Computed values

HCOOH(ads) → CHOH(ads) + O(ads) on Ru(0001) at a CO precoverage of 9.8 nm⁻², cell cross-section 1.02 nm^2 / harmonic transition-state theory on r2SCAN+rVV10//rev-vdW-DF2 (remark: the same calculation in rev-vdW-DF2 missed its lab check on clean surfaces' barriers) / log10 of the forward rate constant in s⁻¹ at 200 °C -3.8 / log10 of the forward rate constant in s⁻¹ at 300 °C -1.1 / log10 of the forward rate constant in s⁻¹ at 400 °C 0.8 / base-10 logarithm of the per-site reverse rate constant in s⁻¹ at 300 °C and unit coverages -0.5